Calculated properties

At the r2SCAN+rVV10 level, the etch step (*N)SiF3 + Cl2(g) → *NCl + SiClF3(g) (Cl2 breaking the last Si-N back bond; once the site has reacted with 2 HF; the site also has a dative bond) on β-Si$_3$N$_4$(0001) with NH$_2$ and NH coverages of 6.0 and 6.0 nm⁻² (cell area 1.50 nm²) (remark: other bonds change too; the reference surface relaxed to a lower form) shows a highest occupied energy level of the slab relative to vacuum after the reaction step and removal of any gaseous product of -4.38 eV, a lowest unoccupied eigenvalue of the reacted slab, referenced to the vacuum level, with no gas-phase products present of -1.38 eV and a post-reaction outward dipole of the simulation cell minus that of the pre-reaction surface (any gas-phase product excluded) of 0.49 e Å.

According to r2SCAN+rVV10, the reaction Y-O-H* + TiCl4 → Y-O-TiCl3* + HCl (next cycle's ligand exchange; following O-H* + YCp3 → O-Y(C5H5)2* + CpH and then O-Y(C5H5)2* + H2O → O-Y(C5H5)(OH)* + CpH and then O-Y(C5H5)(OH)* + H2O → O-Y(OH)2* + CpH; the grafted Y is bonded to three O and one OH of the surface) on low-cristobalite SiO$_2$(101) carrying 4.9 single (Q³) SiOH groups per 100 Å² (cell area 1.63 nm²) (remark: a surface group had already gained or lost an atom, unlike in the equation; the starting fragment isn't quite the equation's) has a highest occupied level of the slab relative to the vacuum level after the reaction and removal of any gaseous product of -7.61 eV, a vacuum-aligned lowest empty level of the slab after reaction and purge of any gaseous product of -3.82 eV and a post-step minus pre-step surface dipole moment per cell (outward positive, any released gas excluded) of -0.32 e Å.